{"compound": "O vacancy with added H near the interface of orthorhombic Hf0.5Zr0.5O2(100) on amorphous SiO2", "system": "located 0.7 Å inside the orthorhombic Hf₀.₅Zr₀.₅O₂ layer from interface 1", "method": "HISS", "remark": "one site in one model; the same calculation in HSE06 missed its lab check", "ε(+1/0) above the valence band of orthorhombic-phase Hf₀.₅Zr₀.₅O₂ [eV]": 5.89}